Simulation summary

- C3HfTaV (#44): PET-OMAD-S (machine-learned potential) (remark: without LO-TO splitting) ω_max(Γ) 711 cm⁻¹
- Fe7Pt (Im-3m): PBEsol (remark: without LO-TO splitting) ω_max(Γ) 319 cm⁻¹
- HfS6Sn2 (#148), under an applied pressure of 1 GPa: optB88-vdW (remark: without LO-TO splitting) ω_max(Γ) 323 cm⁻¹
- CaF2Sr (#166): PET-MAD-S 1.6 (machine-learned potential) (remark: without LO-TO splitting) ω_max(Γ) 313 cm⁻¹
- Al2CaGe2 (#164), lattice parameters set to YAl2Ge2 values: SevenNet-0 (machine-learned potential) (remark: without LO-TO splitting) ω_max(Γ) 261 cm⁻¹
- BaZn (Pm-3m): PET-OMAD-S (machine-learned potential) (remark: without LO-TO splitting) ω_max(Γ) 103 cm⁻¹
- Mg3S4Se2Sn3 (#156): r2SCAN (remark: without LO-TO splitting) ω_max(Γ) 334 cm⁻¹
- Mg4PdSn (#97), lattice parameters set to Mg4PdAl values: PET-OMat-S (machine-learned potential) (remark: without LO-TO splitting) ω_max(Γ) 285 cm⁻¹
- Cs2RbTlCl4 (I4/mmm), -1% uniaxial strain along [001]: PET-OMAD-S (machine-learned potential) (remark: without LO-TO splitting) ω_max(Γ) 145 cm⁻¹
- Ga5NP4 (#160): r2SCAN (remark: without LO-TO splitting) ω_max(Γ) 593 cm⁻¹
- As4Ga3In2N (#160), +2% (0001) biaxial strain: r2SCAN (remark: without LO-TO splitting) ω_max(Γ) 581 cm⁻¹
- O8P2SrZr (#12): PBEsol (remark: without LO-TO splitting) ω_max(Γ) 1181 cm⁻¹